Calculated properties

r2SCAN on HSE06 geometries run on anatase O₂Ti, Ti-site vacancy, charge 0, spin 1, about C1 symmetry, nucleus: O with 1 O at 1.21 Å and 2 Ti at 2.47 to 2.69 Å, 1.21 Å from the atom with the most spin (remark: the state is in doubt; in a test radical the isotropic part was over 25% off the all-electron value) finished: a_iso(¹⁷O) = -53.9 MHz, anisotropic part b of the ¹⁷O hyperfine interaction (A∥ = a_iso + 2b) = 41.6 MHz
HSE06 on r2SCAN geometries run on amorphous In-Zn oxide (In:Zn = 1:2), In atom (neighbours O at 2.08, 2.14, 2.15, 2.15 and 2.27 Å; nearest metal Zn at 3.05 Å; 4.98 Å from the defect) at an O vacancy (charge +1; the missing O was bonded to 1 In and 2 Zn; nearest metals Zn at 1.9 Å, In at 2.0 Å, Zn at 2.9 Å, Zn at 3.3 Å and Zn at 3.4 Å) (remark: a learned potential made the glass; it may ionize in a larger cell; this form is never the stable one in HSE06) finished: s-projected atomic spin population (PAW sphere) = 0.002 electrons, l = 1 projected spin population in the atom's PAW augmentation sphere = 0.001 electrons, local d spin magnetization in the PAW sphere = 0.000 electrons
PBEsol run on rutile TiO2, (100) film clamped to the lattice of RhO2, space group Pnn2, the ideal rutile cell's axes (remark: the same calculation in r2SCAN+rVV10 missed its lab check; the cell is polar, so this may be a frozen ferroelectric's response; r2SCAN+rVV10 missed a lab check of how strain shifts anatase's soft mode; undoped rutile TiO2 comes out much too soft) finished: frequency of the soft mode polarized along a = 162 cm⁻¹, soft phonon frequency for polarization along b = 171 cm⁻¹, frequency of the soft mode polarized along c = 220 cm⁻¹, proportion of the ionic dielectric response along a arising from the soft phonon = 0.92, soft-mode fraction of the ionic dielectric constant along b = 0.91, soft-mode dielectric strength normalised to the sum over all polar phonons (E ∥ c) = 0.97
HSE06 run on HfO₂:Ti (Pca2₁, Ti on 18.8% of cation sites), relaxed lattice parameters and positions (zero stress), one Hf₂₆Ti₆O₆₄ SQS, no configurational averaging (remark: not checked against measurements) finished: a-axis lattice parameter = 5.310 angstrom, unit-cell parameter b = 4.973 angstrom, lattice constant c = 5.036 angstrom
HISS run on interstitial O in a non-crystalline In-Ga-Zn mixed oxide (In:Ga:Zn = 2:3:1 by moles of metal), site hosting a peroxide (O₂²⁻) unit at defect charge 0, one O lying 2.10 and 2.13 Å from two In atoms, the other 1.91 Å from Ga and 2.33 Å from In (remark: a learned potential made the glass; not checked against measurements, and a related check on crystals missed; a single hole may be bound too weakly; one site in one model; a lower form of another sort isn't counted) finished: charge-state transition level (0/-) under the CBM = 0.68 eV, charge-state transition level (-/2-) under the CBM = 2.02 eV, charge-state transition level (0/-) referenced to the VBM = 3.03 eV, charge-state transition level (-/2-) referenced to the VBM = 1.69 eV
CCSD(T)//PBE0-D3(BJ) run on gas-phase reaction SnCl3(OEt) → SnHCl3 + MeCHO (remark: not checked against measurements) finished: reaction enthalpy ΔHr at T = 298 K = 85.1 kJ/mol
ωB97X-D3(BJ) run on gaseous Mn(MeCp)(CO), name: carbonyl(methylcyclopentadienyl)manganese finished: minimum center–ligand bond length r(Mn–C) = 1.902 angstrom, longest center-to-ligand Mn–C distance = 2.358 angstrom, C-Mn-MeCp angle = 153 degrees
ωB97M(2)//PBE0-D3(BJ) run on gas-phase reaction YBr → Y + Br (remark: not checked against measurements) finished: enthalpy of bond dissociation at 298 K = 444.9 kJ/mol
optB88-vdW//rev-vdW-DF2 run on reaction Rh(CH2CHCHCH2)(Cp)* → Rh(cyclo[CCHCHCHCH])(CH2CHCHCH2)* + H* on Rh(111) (remark: the same calculation in rev-vdW-DF2 missed its lab check) finished: Ea from the adsorbed reactant = 0.58 eV, transition-state energy referenced to the vapour-phase reactant = -2.22 eV
r2SCAN on r2SCAN+rVV10 geometries run on (111) face of TiN with a full O adlayer, one-third H-capped, occupying the positions of the missing next N layer, O atom (bonded to Mo, and to Ti of the surface; accepting an H bond from O) of intact adsorbed MoOCl4, adsorbed at an areal density of 1.08/nm² (remark: an idealized termination; a bond of the surface opens) finished: net Bader charge of the oxygen atom in the ground state = -1.03 e, net Bader charge of the core-ionized oxygen atom, core-hole charge included = -0.71 e, extra electrons in the adsorbate's Bader volumes with the core hole relative to the ground state (overestimate of charge transfer) = 0.81
DD-PBE0 on HSE06 geometries run on monoclinic O₂Zr, Zr-site Al, charge +1, spin 1, about C1 symmetry, nucleus: O with 3 Zr at 2.05 to 2.17 Å, 4.71 Å from the atom with the most spin (remark: a lower, rearranged state exists) finished: a_iso(¹⁷O) = -4.71 MHz, anisotropic part b of the ¹⁷O hyperfine interaction (A∥ = a_iso + 2b) = -6.01 MHz, ¹⁷O quadrupolar coupling constant CQ = -0.71 MHz, integrated spin magnetization in the atom's Voronoi volume = 0.070 electrons
PBEsol on HSE06 geometries run on ordered Hf₀.₅Zr₀.₅O₂ (Pc), O-site C adjacent to an O-site vacancy, polar orthorhombic phase, Hf and Zr in alternate (001) planes, charge +3, spin 1/2, on the O site with 1 Hf and 2 Zr at a mean 2.11 Å and the O site with 2 Hf and 1 Zr at a mean 2.11 Å, about C1 symmetry, nucleus: Zr with 7 O at 2.09 to 2.29 Å, 3.18 Å from the atom with the most spin (remark: the isotropic part is numerically unsure by about 3 MHz; the isotropic part lacks core polarization) finished: ⁹¹Zr Fermi contact term A_iso = -23.8 MHz
r2SCAN run on monoclinic HfO2 (P21/c), Si on Hf's site next to interstitial H, in its lowest form at each charge (remark: not checked against measurements) finished: lowest eigenvalue of the elastic dipole tensor in charge state -1, with the Fermi level at the VBM (positive for lattice expansion) = 5.9 eV, median eigenvalue of Pij for q = -1 and EF = Ev (positive = lattice expansion) = 11.4 eV, most positive principal value of the elastic dipole tensor for charge state -1, Fermi level pinned at the VBM (positive for an expansive defect) = 14.9 eV
ωB97M-V//r2SCAN+rVV10 run on SiMe3(NHSiMe3) adsorbed on bare Si0.5Ge0.5(100), with buckled dimers (p(2×2)), coverage 0.82 × 10¹⁴ cm⁻², molecular state (remark: the same calculation in r2SCAN+rVV10 missed its lab check; one random arrangement of the alloy) finished: binding energy to the surface (negative if bound) = -1.26 eV
PBEsol run on wurtzite AlN with Mg on 25% of the cation sites and Ta on 12.5% of the cation sites, (0001) film at 0% biaxial strain, one quasi-random Al30Mg12Ta6N48 cell (remark: the same calculation in r2SCAN+rVV10 missed its lab check) finished: high-frequency dielectric constant perpendicular to the c axis = 5.19, high-frequency relative permittivity ε∞ along c = 5.63
PBEsol on r2SCAN+rVV10 geometries run on polar o-phase (Pca21) HfO₂ (001) film with 6 layers of metal ions and vacuum on both sides, polar axis c, 1×2 cell, with 2 × (OH⁻ added on the positive face and H⁺ added on the negative face), doped with 1 Y for Hf and 1 interstitial H per 52 Å² cell, dopants in the outermost cation layer at the polarization's positive face (remark: not checked against measurements; sensitive to the arrangement of H) finished: doping-induced change in the vacuum level difference (positive polar surface minus negative polar surface) = -0.56 eV
transition-state theory on ωB97M-V//r2SCAN+rVV10 run on otherwise clean GaAs(110), reaction PH3(g) + CH3* → PH2* + CH4(g) (exchange with a surface group; the molecule's H atom bonds to the surface group's C atom, and the rest of the molecule stays on the surface) at a surface Ga atom, a neighbouring As bears H, 1.35 nm² cell (remark: not checked against measurements) finished: base-10 logarithm of the per-site rate (s⁻¹, per free site) of barrier crossing from the gas at 1 Torr and 400 °C = -2.6, base-10 logarithm of the per-site rate (s⁻¹, per free site) of barrier crossing from the gas at 1 Torr and 550 °C = -1.8, base-10 logarithm of the per-site rate (s⁻¹, per free site) of barrier crossing from the gas at 1 Torr and 700 °C = -1.1, log10(k/s⁻¹) from the adsorbed state at 400 °C = 1.7, log10(k/s⁻¹) from the adsorbed state at 550 °C = 3.6, log10(k/s⁻¹) from the adsorbed state at 700 °C = 4.8
r2SCAN+rVV10//rev-vdW-DF2 run on CH3OH adsorbed on Si-terminated TaSi2(10-12) (remark: the same calculation in rev-vdW-DF2 missed its lab check on binding energies) finished: harmonic ΔG_ads at 200 °C, 10 Pa = 0.54 eV, harmonic ΔG_ads at 300 °C, 10 Pa = 0.78 eV, harmonic ΔG_ads at 400 °C, 10 Pa = 1.02 eV
transition-state theory on rev-vdW-DF2//r2SCAN+rVV10 run on W(110) with 8.0 F per nm² on its terrace, etch step *WO2F + *F → WO2F2(g) (the W is an adatom, and takes F from the terrace), 1.13 nm² cell (remark: not checked against measurements; the products lie above the transition state; the saddle may be that of another motion) finished: lg k from the beginning of the path, k in s⁻¹, at 25 °C = 9.0, lg k from the beginning of the path, k in s⁻¹, at 250 °C = 10.7, lg k from the beginning of the path, k in s⁻¹, at 600 °C = 11.6
HSE06 on r2SCAN+rVV10 geometries run on tetragonal HfO₂ (P42/nmc) with cation sites 12.5% occupied by W and 6.25% vacant as charge compensation, relaxed lattice parameters and positions (zero stress), one Hf₂₆W₄O₆₄ SQS, no configurational averaging (remark: not checked against measurements; the tetragonal cell is distorted, and is tetragonal only on average) finished: theoretical bandgap energy (counting any defect levels) = 3.98 eV
a collision-limit estimate on ωB97M-V//PBE0-D3(BJ) run on gas-phase reaction GaH3(NCMe) → GaH3 + MeCN, NCMe: acetonitrile (remark: not checked against measurements) finished: log10 of the upper-bound first-order rate constant (s⁻¹) in the high-pressure limit at 200 °C = 10.3, log10 of the upper-bound first-order rate constant (s⁻¹) in the high-pressure limit at 300 °C = 11.3, log10 of the upper-bound first-order rate constant (s⁻¹) in the high-pressure limit at 400 °C = 12.1
RPBE//rev-vdW-DF2 run on overlayer of NO species on the ZrSi₂(021) slab terminated by Si atoms (bulk axes c < a < b), 0.92 nm² surface supercell (remark: not checked against measurements; lies above a mixture of thinner and denser layers in rev-vdW-DF2) finished: average binding energy per adsorbate at 3.3 per nm², with negative meaning bound = -1.58 eV
CCSD(T)//ωB97X-D3(BJ) run on gas-phase dipolar dissociation e⁻ + Sn(CF₃) → Sn⁺ + CF₃⁻ + e⁻ (remark: not checked against measurements) finished: 0 K thermochemical threshold energy = 7.67 eV
transition-state theory on rev-vdW-DF2//r2SCAN+rVV10 run on bare ruthenium(0001), reaction Ru(chd)(CO)3 → C9H7O3Ru* + H* (by C-H scission; Ru(chd)(CO)3 = tricarbonyl(1,3-cyclohexadiene)ruthenium) at a full inhibitor layer of acetylacetone (enol) (bound by Hacac → C5H7O2* + ½ H2; 2.5 per nm²), less one molecule per cell,, in-plane cell area 1.57 nm², pressure of the gas 10 Pa (remark: not checked against measurements; with estimated vibrations) finished: kB T² d ln k/dT for the reaction from the adsorbed state at 250 °C = 1.18 eV, log k (base 10, k in s⁻¹) for the surface reaction from the adsorbed state at 250 °C = 1.7, base-10 logarithm of the reverse rate coefficient in s⁻¹ at 250 °C = 5.2, log10 of the reaction probability at 250 °C = 0.0